According to r²SCAN, SrZr(BO3)2 (0001) in R-3 (half a plane of Sr termination above BO3, from the bulk band edges) has a conduction band minimum below the vacuum level of -0.3 eV.

According to r2SCAN+rVV10 with HSE06 band edges, substitutional chlorine on the oxygen site (Cl_O) in Bi6TeO12 in R-3 (site 18f at 0.04 0.2 0.39) has an ε(+/−) − Ev of 2.04 eV and an Ec − ε(+/−) of 1.49 eV.

According to r²SCAN, the (02-21) surface of CrGa in R-3m (ending in Ga over 2 Cr) has a work function φ of 4.3 eV.

According to HSE06, AgP2 (100) in P2_1/c (Ag termination above P, from the bulk band edges) has an E_vac − E_VBM of 4.0 eV.

According to r2SCAN with HSE06 band edges, a vacant platinum site (Va_Pt) in PtS in P4_2/m (site 2e at 0 0 0.25) has an ε(0/−) − Ev of 0.06 eV, an Ec − ε(0/−) of 1.20 eV, an ε(−/2−) − Ev of 0.23 eV and an Ec − ε(−/2−) of 1.02 eV.

According to r2SCAN+rVV10 with HSE06 band edges, a selenium-on-cadmium antisite (Se_Cd) in Cd4TeSe3 in Pmm2 (site 1a at 0 0 0) has a zero-phonon line energy E_ZPL for capture of an electron by the defect with charge +1 of 1.02 eV, a relaxation energy E_rel (electron capture, initial charge +1) of 0.55 eV, a mean phonon energy ħω for electron capture at q = +1 of 16 meV, a classical barrier for nonradiative electron capture in the +1 charge state of 0.10 eV, a PL band maximum ħω_max for radiative capture of a CBM electron in charge state +1 of 0.46 eV and a FWHM at 300 K of the luminescence from electron capture by a centre of charge +1 of 0.40 eV.

At the r²SCAN level, the (100) surface of B2 ScAl in Pm-3m (ending in Al over Sc) shows a work function φ of 3.9 eV.

At the r2SCAN with HSE06 band edges level, substitutional fluorine on the sulfur site (F_S) in Cu2ZnSnS4 in I-42m shows a number of unpaired spins in charge state +1 of 0.00, a number of unpaired spins in charge state 0 of 1 and a number of unpaired spins in charge state -1 of 0.00.

At the r²SCAN level, a substitutionally disordered alloy of LaCu0.375Ga0.625O3 in R-3c (remark: The cell didn't keep the structure that is given, since the atoms of one kind of site moved 0.19 Å together, so its values are those of a distorted form) shows an average volume per atom of 12 A^3/atom.

According to r²SCAN, Sr in dilute solid solution in SnGe3 in P-4m2 (remark: it replaces Ge; with a chemical potential of 0.0 eV for the replaced atom) has a solution enthalpy referenced to the pure solute element of 0.84 eV.

At the r2SCAN with HSE06 band edges level, substitutional chlorine on the oxygen site (Cl_O) in Li8PbO6 in R-3 (in the growth that favours it most) (remark: further charges may be stable) shows a defect formation energy at mid-gap of 1.65 eV.

At the HSE06 level, Ag2CdSiTe4 (112) in I-42m (Te termination above Ag2CdSi, from the bulk band edges) shows a conduction band minimum below the vacuum level of 5.0 eV.

According to HSE06, a gallium–lanthanum defect pair (Ga_Hf–La_Hf) in HfZrO4 in Pc (an ordered alloy) (remark: the host may rearrange around Ga_Hf–La_Hf(0)) has a binding energy Eb (neutral pair from neutral constituents, positive = bound) of 1.67 eV.

At the r2SCAN+rVV10 level, K3GdAs2S8 (110) in C2/c (K termination above As) shows an out-of-plane displacement of outer potassium atoms (positive away from the slab centre) of -0.49 Å.

At the r²SCAN level, La2Ni2SbAs (10-11) in P-6m2 (Ni termination above Sb) shows a work function φ of 3.9 eV.

At the HSE06 level, substitutional nitrogen on the oxygen site (N_O) in calcium ferrite-type MgAl2O4 in Pnma (site 4c at 0.3 0.25 0.83) shows an ε(+/0) − Ev of 0.71 eV, an Ec − ε(+/0) of 6.43 eV, an ε(0/−) − Ev of 1.94 eV and an Ec − ε(0/−) of 5.19 eV.

According to r2SCAN+rVV10 with HSE06 band edges, substitutional chromium on the antimony site (Cr_Sb) in RbSbS2 in P-1 (site 2i at 0.28 0.99 0.59) (remark: further charges may be stable) has a zero-phonon line for hole capture in charge state -1 of 1.61 eV, a lattice relaxation energy for hole capture by the -1 charge state of 0.60 eV, a mean energy of the phonons coupled to hole capture by a centre of charge -1 of 27 meV, a lower limit of the Huang-Rhys parameter for hole capture at q = -1 of 22.8, a classical NMP hole-capture barrier (initial charge state -1) of 0.42 eV and a vertical emission energy for radiative hole capture by the -1 state of 1.01 eV.

At the r²SCAN level, Mg in dilute solid solution in Cu3AsSe4 in I-42m (remark: it replaces As; with a chemical potential of -0.28 eV for the replaced atom) shows a solution enthalpy referenced to the pure solute element of -2.47 eV.

According to r2SCAN+rVV10, AsPO4 (100) in Pnma (O (out of PO) termination above P (out of PO) and 2 O) has an out-of-plane displacement of outer oxygen atoms (positive away from the slab centre) of -0.17 Å.

According to r²SCAN, the (101) surface of Pr6N3S4Br in Pnma (ending in S (out of PrNS) over Pr, Pr, S, N, Pr2NS2, S, Pr, PrN (out of PrNS) and Pr) (remark: 4f levels left out) has a filled surface-state level above Ev of 0.26 eV and a mean in-plane tensile surface stress of -0.2 N/m.

According to r²SCAN, the (100) surface of Na2Pr4O2Cl9 in P21/m (ending in 4 Cl over 2 Na) has a surface energy of 0.1 J/m2.

At the r²SCAN level, MgRu2O6 (110) in P4_2/mnm (2 O termination above O) shows a work function φ of 6.5 eV.

At the HSE06 level, Pb on Bi's site in Bi3Al5O12 in Ia-3d (remark: further charges may be stable) shows an ε(+/−) − Ev of 1.07 eV and an Ec − ε(+/−) of 3.30 eV.

According to r²SCAN, the (110) surface of Ti2VAl3 in Cmmm (ending in half a plane of V over Al) has an out-of-plane displacement of outer vanadium atoms (positive away from the slab centre) of -0.24 Å.

At the r²SCAN level, YV6Sn6 (10-10) in P6/mmm (2 Sn termination above 4 V and, on the other side, YV2Sn2 termination above 2 Sn) shows a mean surface excess energy per unit area of 1.59 J/m2 and a mean tensile surface stress averaged over in-plane directions of 0.6 N/m.

At the HSE06 level, a vacant silicon site (Va_Si) in AlSiP3 in Pnma shows an ε(2+/+) − Ev of 0.56 eV and an Ec − ε(2+/+) of 0.31 eV.

According to HSE06, a vacant potassium site (Va_K) in KLi4NbO5 in P-1 (remark: further charges may be stable) has an ε(0/−) − Ev of 0.67 eV and an Ec − ε(0/−) of 4.93 eV.

According to r²SCAN, the (0001) surface of VCo2Ni in R-3m (ending in 3 Co over V) has a work function φ of 4.9 eV.

At the r2SCAN+rVV10 level, HfZrS6 (001) in Pm (2 S termination above Hf, from the bulk band edges) shows a conduction band minimum below the vacuum level of 5.0 eV.

According to r2SCAN with HSE06 band edges, substitutional sodium on the strontium site (Na_Sr) in Sr(NO3)2 in Pa-3 (remark: further charges may be stable) has a zero-phonon line energy E_ZPL for capture of an electron by the defect with charge 0 of 3.64 eV, a relaxation energy E_rel (electron capture, initial charge 0) of 0.93 eV, a mean phonon energy ħω for electron capture at q = 0 of 76 meV, a classical barrier for nonradiative electron capture in the 0 charge state of 1.99 eV, a PL band maximum ħω_max for radiative capture of a CBM electron in charge state 0 of 2.72 eV and a FWHM at 300 K of the luminescence from electron capture by a centre of charge 0 of 0.66 eV.

According to r²SCAN, the (011) surface of BaZn2(BO3)2 in P212121 (ending in Zn over BO4) has a surface energy of 1.1 J/m2.

At the HSE06 level, Cr on Mg's site in MgCd3Te4 in Amm2 shows an ε(+/0) − Ev of 0.03 eV, an Ec − ε(+/0) of 1.88 eV, an ε(0/−) − Ev of 1.47 eV and an Ec − ε(0/−) of 0.45 eV.